DFT results

Within r2SCAN+U, Ca2NbNiO6 (P21/m, no. 11) is found to have a shear modulus μ of 64.7 GPa, a Young's modulus E of 171 GPa, a Poisson coefficient of 0.32, a density ρ of 4.76 g/cm^3, a bulk modulus of elasticity of 158 GPa and a universal elastic anisotropy (AU) of 1.3.

Within DFT (r2SCAN), MgCuAu2 (P4/mmm) is found to have a heat of formation of -0.33 eV/atom.

Within DFT (r2SCAN), CaZn2Ti2O7 (Imm2) is found to have a C11 of 174 GPa, a C12 of 106 GPa, a C13 of 78.7 GPa, a C22 of 179 GPa, a C23 of 92.3 GPa and a C33 of 145 GPa.

Cu3Si2Sr (C2/m, no. 12) was studied in DFT (r2SCAN), where its worst-axis ρ0λ equals 26.0 ×10⁻¹⁶ Ω m².